compound & symmetry & case & functional & Bader charge on Ag for defect charge state q = +1 [e] & Bader charge on Ag for defect charge state q = 0 [e] & Bader charge on Ag for defect charge state q = -2 [e] & Bader charge on Ag for defect charge state q = -3 [e] \\
\hline
1T-hafnium disulfide & P-3m1, No. 164 & substitutional Ag on the Hf site (AgHf) & r2SCAN+rVV10 & 0.68 & 0.66 & 0.56 & 0.47 \\